First-principles data

1. a-SiO2 (4.1 OH/nm²), etch step (*O)3Si(OH) + H2O(g) + H2O(g) → (*O)2Si(OH)2 + *OH + H2O(g) (H2O breaking the Si-O back bond, with a second H2O as the proton's relay), scission of the 1.64 Å bond at the Si with starting Si-O bonds of 1.60, 1.63, 1.64 and 1.64 Å, in-plane cell area 1.45 nm²: RPBE//r²SCAN+rVV10 (remark: not checked against measurements; a better way to the gas may need less; one patch of a glass that a learned potential made; one site of one small amorphous model; the surface is metastable, as it has a lower form) E_des of the gaseous product 0.18 eV
2. Si(001)-(2×1):Cl with rebonded SB steps, reaction PH3(g) + Cl* → PH2* + HCl(g) (exchange with a surface group; the two bonds swap partners) at a surface Si atom that is rebonded to a step, 4.73 nm² surface cell: HSE06-D3(BJ)//r²SCAN+rVV10 (remark: not checked against measurements; includes a rearrangement after desorption) energy required to desorb the gaseous product -0.06 eV
3. Ge(100)-(2×1), with one H on each dimer atom, etch step (*Ge)GeF3 + HCl(g) → *GeH + GeClF3(g) (HCl breaking the last Ge-Ge back bond; once the site has reacted with 2 HF), 1.28 nm² cell: r²SCAN+rVV10 (remark: not checked against measurements; a better way to the gas may need less; may include the relief of strain in an etched pit; other bonds change too) E_des of the gaseous product 0.43 eV
4. hydroxylated monoclinic HfO2(-111), with 2.3 terminal OH, 2.3 bridging OH and 2.3 H2O per nm², reaction O-H* + SiMe3(NMe2) → O-SiMe3* + HNMe2 (first ligand exchange), 1.31 nm² supercell: RPBE//r²SCAN+rVV10 (remark: not checked against measurements; includes a rearrangement after desorption; the by-product is still bonded) ΔE_des (gaseous product) -1.49 eV